Simulation summary

## aqueous cleavage of the Si-H bond of SiH2(NH2)-H (a cluster model of hydrogen-rich nitride or polysilazane) by F⁻, associative pathway, 3 additional explicit waters, etchant concentration 1 mol/L
ωB97M-V/SMD//B3LYP-D4 results
remark: this method missed its lab check
free energy of the pre-reaction complex with respect to the isolated reactants at 25 °C: 30.0 kJ/mol
Gibbs free energy of the first transition state (Si-F bond formation) relative to the separated reactants at 25 °C: 45.1 kJ/mol
free-energy difference at 25 °C (first intermediate, an adduct, minus separated reactants): 36.1 kJ/mol
ΔG(separated reactants → TS2) at 25 °C (H transfer): 50.1 kJ/mol
Gibbs free energy of the second intermediate (adduct) relative to the separated reactants at 25 °C: 30.7 kJ/mol
ΔG(TS3, Si–O formation) vs. separated reactants at 25 °C: 64.5 kJ/mol

## the aqueous cleavage of the Si-N bond of Si(OH)F2-NHSiH3 (a cluster model of silicon nitride) by HO2⁻ (keeping its O-O bond), 3 further explicit waters, etchant at 1 mol/L, associative path
LC-ωPBE-D3(BJ)/SMD//B3LYP-D4 results
remark: this method missed its lab check
free energy of the pre-reaction complex with respect to the isolated reactants at 25 °C: -26.7 kJ/mol
Gibbs free energy of the first transition state (Si-O bond formation) relative to the separated reactants at 25 °C: 18.5 kJ/mol
free-energy difference at 25 °C (first intermediate, an adduct, minus separated reactants): -31.5 kJ/mol
Gibbs free energy of the second intermediate (adduct) relative to the separated reactants at 25 °C: 0.9 kJ/mol
Gibbs free energy of TS3 (H transfer) relative to the separated reactants at 25 °C: 9.9 kJ/mol
G_rel of the 3rd intermediate (adduct, T = 25 °C, zero at isolated reactants): 9.4 kJ/mol

## the aqueous oxidation of the Si-Si bond of SiF2-Si on an edge of a ten-atom cage cut from silicon and capped with H, as on a (100) face (a cluster model of silicon) by H2O2 with HCl, 3 further explicit waters, etchant at 1 mol/L, its parts already together, multistep oxidation
r2SCAN-D4/SMD//B3LYP-D4 results
remark: this method missed its lab check
free energy of the pre-reaction complex with respect to the isolated reactants at 25 °C: 29.0 kJ/mol
Gibbs free energy of the intermediate (adduct) relative to the separated reactants at 25 °C: 54.5 kJ/mol
Gibbs energy of the second transition state relative to the separated reactants (2 Si-O bonds form, Si-Si breaks, O-O breaks and H transfer, 25 °C): 44.1 kJ/mol
relative Gibbs energy of the post-reaction complex (25 °C, separated reactants as zero): -490.2 kJ/mol

## Ge–Si oxidation reaction between ClO⁻ and the GeH3–SiH3 molecular cluster model of SiGe in aqueous solution, +3 explicit H2O, 1 M etchant, 1-step oxidation
PBE0-D3(BJ)/SMD//B3LYP-D4 results
remark: this method missed its lab check
free energy of the pre-reaction complex with respect to the isolated reactants at 25 °C: 31.1 kJ/mol
Gibbs energy of the transition state relative to the separated reactants (Ge-O forms, Si-O forms, Ge-Si breaks and O-Cl breaks, 25 °C): 54.0 kJ/mol
relative Gibbs energy of the post-reaction complex (25 °C, separated reactants as zero): -353.1 kJ/mol

## the aqueous oxidation of the Ge-H bond of Ge(SiH3)2(OH)-H (a cluster model of SiGe) by H2O2, 3 further explicit waters, etchant at 1 mol/L, multistep oxidation
ωB97M-V/SMD//B3LYP-D4 results
remark: this method missed its lab check
free energy of the pre-reaction complex with respect to the isolated reactants at 25 °C: 20.4 kJ/mol
Gibbs free energy of the first transition state (Ge-O bond formation and 3 H transfers) relative to the separated reactants at 25 °C: 102.8 kJ/mol
Gibbs free energy of the intermediate (adduct) relative to the separated reactants at 25 °C: 93.6 kJ/mol
relative Gibbs energy of the post-reaction complex (25 °C, separated reactants as zero): -362.6 kJ/mol

## the aqueous oxidation of the Si-Si bond of SiH2-Si on an edge of a ten-atom cage cut from silicon and capped with H, as on a (100) face (a cluster model of silicon) by H2O2 with NH3, 3 further explicit waters, etchant at 1 mol/L, its parts already together, multistep oxidation
ωB97M-V/C-PCM//B3LYP-D4 results
remark: this method missed its lab check
free energy of the pre-reaction complex with respect to the isolated reactants at 25 °C: 35.5 kJ/mol
Gibbs free energy of the first transition state (Si-O bond formation) relative to the separated reactants at 25 °C: 62.1 kJ/mol
Gibbs free energy of the intermediate (adduct) relative to the separated reactants at 25 °C: 50.4 kJ/mol
ΔG‡ of TS2 for Si–O formation with Si–Si cleavage, O–O cleavage and H transfer at 25 °C, measured from the separated reactants: 89.5 kJ/mol
relative Gibbs energy of the post-reaction complex (25 °C, separated reactants as zero): -426.7 kJ/mol

## aqueous SiF3-OSiH3 + HF reaction (Si–O cleavage, SiO2 cluster model), 1 extra explicit H2O, 1 M etchant, associative mechanism
r2SCAN-D4/SMD//B3LYP-D4 results
remark: this method missed its lab check
free energy of the pre-reaction complex with respect to the isolated reactants at 25 °C: 17.1 kJ/mol
ΔG at 25 °C from the separated reactants to the first transition state (Si–F bond formation with hydrogen transfer): 25.8 kJ/mol
free-energy difference at 25 °C (first intermediate, an adduct, minus separated reactants): 22.7 kJ/mol
ΔG(separated reactants → TS2) at 25 °C (H transfer): 55.9 kJ/mol
relative Gibbs energy of the post-reaction complex (25 °C, separated reactants as zero): 16.9 kJ/mol

## OH⁻-mediated Si–Ge bond scission in the SiGe model cluster SiH2(GeH3)-GeH3 in water, associative pathway, 2 additional explicit waters, etchant concentration 1 mol/L
ωB97M-V/SMD//B3LYP-D4 results
remark: this method missed its lab check
free energy of the pre-reaction complex with respect to the isolated reactants at 25 °C: 28.0 kJ/mol
Gibbs free energy of the first transition state (Si-O bond formation) relative to the separated reactants at 25 °C: 41.3 kJ/mol
free-energy difference at 25 °C (first intermediate, an adduct, minus separated reactants): 9.8 kJ/mol
Gibbs free energy of TS2 (Si–Ge bond cleavage) relative to the separated reactants at 25 °C: 31.8 kJ/mol
free energy of intermediate 2, with the bond cleaved and a new group on the centre, relative to the isolated reactants at 25 °C: -2.5 kJ/mol
Gibbs free energy of TS3 (H transfer) relative to the separated reactants at 25 °C: 9.5 kJ/mol